WSiO4 [No. 9]
functional: r²SCAN+U
calculated density: 7.20 g/cm³
energy relative to competing phases: 179 meV per atom

Ag4Pd4Au2Po4Te7 [No. 166]
functional: r²SCAN+rVV10
calculated density: 9.70 g/cm³
energy relative to competing phases: 87 meV per atom
cohesive energy E_c: 3.24 eV/atom
electronic DOS g(E_F): 0.57 per eV per atom

Y3GeS2 [P3112]
functional: r²SCAN
calculated density: 4.91 g/cm³
energy relative to competing phases: -11 meV per atom
cohesive energy E_c: 5.64 eV/atom
electronic DOS g(E_F): 0.24 per eV per atom

manganese(II) fluoride (MnF2) [No. 62]
functional: r²SCAN+U
calculated density: 4.35 g/cm³
energy relative to competing phases: 14 meV per atom
experiment: MnF2 (P42/mnm): density 3.98 g/cm³ (given as specific gravity)

ZnAl5 [No. 194]
functional: r²SCAN
calculated density: 3.53 g/cm³
energy relative to competing phases: 11 meV per atom
cohesive energy E_c: 3.23 eV/atom
electronic DOS g(E_F): 0.28 per eV per atom

Ag2InGaTe2Se2 [No. 7]
functional: r²SCAN
calculated density: 5.75 g/cm³
energy relative to competing phases: 18 meV per atom
cohesive energy E_c: 3.01 eV/atom

Rb3Au3Zn4 [P-3m1]
functional: LDA
calculated density: 6.74 g/cm³
energy relative to competing phases: 41 meV per atom
electronic DOS g(E_F): 0.30 per eV per atom

Mo3N4 [Pnnm]
functional: r²SCAN
calculated density: 7.52 g/cm³
energy relative to competing phases: 13 meV per atom
cohesive energy E_c: 5.70 eV/atom
electronic DOS g(E_F): 0.03 per eV per atom